Calculated properties

## Sb2 Se2 Te1 (R3m)
PET-OMat-S+D3(BJ) (machine-learned potential) results
formation enthalpy: -0.24 eV per atom

## Ni1 Pt1 Si2 (Pmc21), (0 1 0)-oriented surface, film thickness 5.7 Å
DFT (PBE) results
N(E) within ~0.2 eV of EF: 0.587 states/eV per atom